Simulation summary

crystal; case; theory; remark; result
SiOCH model surface of methylated a-SiO2 (2.8 Si-CH3/nm², 1.4 OH/nm²); reaction CF3COOH → O2CCF3* + H* (opening one of the surface's Si-O bonds), 1.45 nm² supercell; r²SCAN+rVV10; "this method missed its lab check on barriers; one patch of a glass that a learned potential made; the slab may have a lower form"; "transition-state energy relative to the adsorbed state 1.61 eV; TS energy relative to separated reactants 0.77 eV"
(100) silicon with a 2×1 dimer reconstruction and every dimer atom singly F-terminated; "etch step F2(g) → F (on a further Si and a further Si) + F (on the site's neighbour Si), with the surface's Si-Si parted (the first reaction of F2 near the C-Si back bond of (*Si)2(*SiF)CF; C in place of the reacting Si atom), 1.18 nm² surface cell"; RPBE//r²SCAN+rVV10; "r2SCAN+rVV10 missed its lab check on barriers; another bond may react more easily"; "ΔE‡ relative to the adsorbed reactants 0.11 eV; barrier height relative to the separated reactants 0.37 eV; energy barrier for the reverse reaction 5.45 eV; overall energy barrier (largest rise from any state to a later one) 0.37 eV"